Compound; Space group; Case; Theory; Formation energy [eV]
orthorhombic Ba2SiO4; Pnma; neutral O vacancy, site 4c at 0.49 0.25 0.58, O-rich; r2SCAN meta-GGA; 6.07